| Crystal | Symmetry | Case | Functional | Remark | a_iso(²⁷Al) [MHz] | ²⁷Al anisotropic hyperfine constant b (A∥ = a + 2b) [MHz] |
|---|---|---|---|---|---|---|
| α-aluminium oxide | - | Mn dopant on an Al site, charge -1, spin 5/2, about C3 symmetry, nucleus: Al with 6 O at 1.83 to 2.02 Å, 2.82 Å from the atom with the most spin, mean of 3 alike | DD-PBE0 on HSE06 geometries | the isotropic part lacks core polarization | -0.12 | 0.83 |
| wurtzite AlN | P63mc | Pt on Al's site, charge -1, spin 1, about Cs symmetry, nucleus: Al with 4 N at 1.82 to 1.90 Å, 3.04 Å from the atom with the most spin, mean of 2 alike | DD-PBE0 on HSE06 geometries | the isotropic part lacks core polarization | 6.22 | 0.51 |